DFT results

r²SCAN+D3(BJ) predicts that C10H8Cl2AgI2N2 (P-1) (-3.6% biaxial strain parallel to (001), zero out-of-plane strain) has a mean distance to the closest neighbouring atom of 1.363 Å, a d_min(Cl–first shell) of 2.486 Å and a d_max from Cl to its first coordination shell of 2.618 Å. GGA-PBEsol gives FeNiCu2 (I-4m2) (on the lattice of FePtCu2) a mean distance to the closest neighbouring atom of 2.596 Å and an average distance from the Ni site to its 12 nearest neighbors of 2.601 Å. GGA-PBEsol predicts that LaGa2 (P6/mmm) (on the lattice of CaGa2) has a mean distance to the closest neighbouring atom of 2.726 Å and an average distance from the La site to its 12 nearest neighbors of 3.187 Å. r²SCAN predicts that ZrTi5AlP2 (Amm2) (using the ZrTi5AlAs2 cell parameters) has a mean distance to the closest neighbouring atom of 2.630 Å and an average distance from the P site to its 9 nearest neighbors of 2.724 Å. r²SCAN predicts that γ′-TaCo3 (+1.5% shear deformation between [001] and [110]) has a mean distance to the closest neighbouring atom of 2.534 Å, a d_min(Ta–first shell) of 2.534 Å and a d_max from Ta to its first coordination shell of 2.561 Å. GGA-PBEsol predicts that Hf2Pt6C (Fm-3m) (using the Hf2Rh6C cell parameters) has a mean distance to the closest neighbouring atom of 2.214 Å and a first-shell ⟨d⟩ at the Pt site of 2.046 Å. r²SCAN predicts that YScSe2O6F2 (Pm) (+1.6% biaxial strain parallel to (010), zero out-of-plane strain) has a mean distance to the closest neighbouring atom of 1.853 Å, a d_min(Y–first shell) of 2.156 Å and a d_max from Y to its first coordination shell of 2.379 Å. HSE gives Ba2Ca2AsBiS (I4mm) (on the lattice of Ba2Ca2SbBiS) a mean distance to the closest neighbouring atom of 3.030 Å and an average distance from the As site to its 9 nearest neighbors of 3.608 Å. r²SCAN gives Ba2Nb5O9 (P4/mmm) (+2.25% biaxial strain in the (100) plane, other dimensions held) a mean distance to the closest neighbouring atom of 2.184 Å, a d_min(O–first shell) of 1.991 Å and a d_max from O to its first coordination shell of 2.246 Å. r²SCAN predicts that Pb4Hg2S5Se (P3m1) (on the lattice of Cd4Hg2S5Se) has a mean distance to the closest neighbouring atom of 2.564 Å and an average distance from the Pb site to its 4 nearest neighbors of 2.650 Å. GGA-PBEsol gives CrPt3 (I4/mmm) (on the lattice of CrAu3) a mean distance to the closest neighbouring atom of 2.824 Å and an average distance from the Pt site to its 12 nearest neighbors of 2.852 Å. r²SCAN predicts that TiSeO (P31) (using the GeSeO cell parameters) has a mean distance to the closest neighbouring atom of 1.995 Å and an average distance from the Ti site to its 2 nearest neighbors of 1.806 Å. r²SCAN gives Mg3MnO4 (Cmmm) (using the Mg3CuO4 cell parameters) a mean distance to the closest neighbouring atom of 2.035 Å and an average distance from the Mn site to its 6 nearest neighbors of 2.154 Å. r²SCAN predicts that Sr2CuF8 (C2/m) (on the lattice of Ca2CuF8) has a mean distance to the closest neighbouring atom of 1.978 Å and an average distance from the Sr site to its 8 nearest neighbors of 2.378 Å. r²SCAN+D3(BJ) gives CuF3 (copper(III) fluoride) (C2/m) (+1.5% shear deformation between [010] and [001]) a mean distance to the closest neighbouring atom of 1.901 Å, a d_min(F–first shell) of 1.900 Å and a d_max from F to its first coordination shell of 1.902 Å. HSE predicts that Ag3AuHg2O8 (P-1) (+2% uniaxial strain along [100], other dimensions held) has a mean distance to the closest neighbouring atom of 2.052 Å, a d_min(Hg–first shell) of 2.451 Å and a d_max from Hg to its first coordination shell of 2.633 Å.